Computed values

| Crystal | Space group | Method | Remark | Result |
|---|---|---|---|---|
| C2H6N4NaO4P | C2/c | r2SCAN+rVV10 | without LO-TO splitting | maximum zone-center phonon frequency (no LO-TO splitting) 3549 cm-1 |
| Al2CaGe2O8 | P-3, no. 147 | r²SCAN | - | ΔEf -2.66 eV atom⁻¹ |